[r²SCAN] In2Te (C2/m), (001) surface, 12.4 Å film: density of states N(E) averaged over approximately EF ± 0.2 eV = 0.210 states/eV per atom
[r²SCAN] ScPd5Ag2 (I4/mmm), (100) surface, 6.0 Å film (remark: doubtful): density of states N(E) averaged over approximately EF ± 0.2 eV = 0.422 states/eV per atom
[GGA-PBEsol] TiAgIn, (11-20) slab, about 9 Å thick, with Au for the outermost Ag: density of states N(E) averaged over approximately EF ± 0.2 eV = 0.973 states/eV per atom
[GGA-PBEsol] BaHfAs2 (P63/mmc): density of states N(E) averaged over approximately EF ± 0.2 eV = 0.197 states/eV per atom, isotropic shear modulus μ (Hill approximation) = 39.07 GPa, Young's modulus E in the Hill approximation = 98.83 GPa, elastic modulus C11 = 102.5 GPa, elastic modulus C12 = 45.25 GPa, elastic modulus C13 = 52.83 GPa
[BEEF-vdW] Sr6RhGa2 (P-62m): density of states N(E) averaged over approximately EF ± 0.2 eV = 0.648 states/eV per atom
[HSE] Mo2RhNi (Pmmm), (110) slab, 6.6 Å film: density of states N(E) averaged over approximately EF ± 0.2 eV = 0.694 states/eV per atom
[r2SCAN+D3(BJ)-ATM+SOC] BaRh2GeP (I4mm), (100) surface, 8.0 Å film: density of states N(E) averaged over approximately EF ± 0.2 eV = 0.464 states/eV per atom
[DFT-LDA] PdCu3 (I4/mmm), (100) slab, 9.2 Å film: density of states N(E) averaged over approximately EF ± 0.2 eV = 0.299 states/eV per atom
[r²SCAN] LaPdGaAl (R3m), (11-20) slab, 6.4 Å film: density of states N(E) averaged over approximately EF ± 0.2 eV = 0.819 states/eV per atom
[GGA-PBEsol] MgPtGa3 (I4mm), (100) slab, 5.7 Å film (remark: doubtful): density of states N(E) averaged over approximately EF ± 0.2 eV = 0.505 states/eV per atom
[r²SCAN] CsCl-type CaPd, (110) slab, 14.7 Å film: density of states N(E) averaged over approximately EF ± 0.2 eV = 0.358 states/eV per atom
[HSE] Ir5CoAl4 (P4/mmm), (110) slab, 4.2 Å film: density of states N(E) averaged over approximately EF ± 0.2 eV = 0.374 states/eV per atom, spin polarization P close to the Fermi level = -5.62 %, largest on-site spin moment = 2.399 μ_B
[MS-PBEl] LaYAgCu (F-43m), (110) slab, 5.1 Å film: density of states N(E) averaged over approximately EF ± 0.2 eV = 1.273 states/eV per atom
[r2SCAN+rVV10] CaMgAuAl (C2/m), (110) slab, 8.1 Å film: density of states N(E) averaged over approximately EF ± 0.2 eV = 0.632 states/eV per atom
[r²SCAN] Cu2HfP2 (P-3m1): density of states N(E) averaged over approximately EF ± 0.2 eV = 0.107 states/eV per atom
[r²SCAN] NiBi4 (P4/nbm) (remark: doubtful): density of states N(E) averaged over approximately EF ± 0.2 eV = 0.462 states/eV per atom